Crystal  Space group  Case  Method  Surface energy [J/m²]
InGa2Al2Sb5(100)  Imm2  d_slab = 6.7 Å  DFT (PBE)  0.49